formula, space group, theory, result, observed
BeAg2GeS4, I-4, r2SCAN meta-GGA, D_calc 4.46 g cm⁻³; energy above the convex hull of competing phases -6 meV atom⁻¹; cohesion energy 3.67 eV/atom, -
spinel Sn3N4, Fd-3m, r2SCAN+rVV10, D_calc 7.47 g cm⁻³; energy above the convex hull of competing phases 8 meV atom⁻¹; cohesion energy 4.24 eV/atom, "density 7.42 g/cm³ (γ, spinel)"
SnGa2I8, C2/m, r2SCAN+rVV10, D_calc 4.41 g cm⁻³; energy above the convex hull of competing phases 17 meV atom⁻¹; cohesion energy 2.45 eV/atom, -
WTeO6, P2_1/c, r2SCAN+rVV10, D_calc 7.03 g cm⁻³; energy above the convex hull of competing phases 23 meV atom⁻¹; cohesion energy 5.13 eV/atom, -
FeNi15Sr16O48, Cm, r2SCANh, D_calc 5.39 g cm⁻³; energy above the convex hull of competing phases 6 meV atom⁻¹, -
PrY31Ag32, Im-3m, r2SCAN meta-GGA, D_calc 6.89 g cm⁻³; energy above the convex hull of competing phases -1 meV atom⁻¹; DOS(EF) 0.57 per eV per atom, -
β-diniobium nitride, P-31m, DFT (PBEsol), D_calc 8.38 g cm⁻³; energy above the convex hull of competing phases -151 meV atom⁻¹; DOS(EF) 0.38 per eV per atom, "Nb2N (hexagonal, P63/mmc): density 8.31 g/cm³ (theoretical density)"
Mo4Gd2LiKO16, C2/c, r2SCAN meta-GGA, D_calc 5.15 g cm⁻³; energy above the convex hull of competing phases -6 meV atom⁻¹; cohesion energy 5.88 eV/atom, -
Ba7Sr8Sn(O2)16, P1, r2SCAN0, D_calc 5.10 g cm⁻³; energy above the convex hull of competing phases 132 meV atom⁻¹, -
CePd3As2, C2/m, r2SCAN meta-GGA, D_calc 9.19 g cm⁻³; energy above the convex hull of competing phases -22 meV atom⁻¹; cohesion energy 4.56 eV/atom; DOS(EF) 0.48 per eV per atom, -
Ag24CuSb7O32, P1, r2SCAN meta-GGA, D_calc 7.62 g cm⁻³; energy above the convex hull of competing phases 26 meV atom⁻¹; cohesion energy 3.53 eV/atom, -
LiCa2Ge3, Pnnm, r2SCAN meta-GGA, D_calc 3.78 g cm⁻³; energy above the convex hull of competing phases -15 meV atom⁻¹; cohesion energy 3.55 eV/atom; DOS(EF) 0.17 per eV per atom, -
ErPr3O6, Ia-3, r2SCAN meta-GGA, D_calc 6.75 g cm⁻³; energy above the convex hull of competing phases 27 meV atom⁻¹, -
Mo7W, P4/mmm, r2SCAN meta-GGA, D_calc 11.34 g cm⁻³; energy above the convex hull of competing phases 2 meV atom⁻¹; cohesion energy 5.92 eV/atom; DOS(EF) 0.56 per eV per atom, -
Ta2TiSe4, C2/m, r2SCAN meta-GGA, D_calc 8.63 g cm⁻³; energy above the convex hull of competing phases 34 meV atom⁻¹; cohesion energy 5.41 eV/atom; DOS(EF) 0.48 per eV per atom, -
CoAl2O4, Fd-3m, r2SCAN+rVV10, D_calc 4.47 g cm⁻³; energy above the convex hull of competing phases -8 meV atom⁻¹; cohesion energy 6.17 eV/atom, density 4.37 g/cm³ (cubic)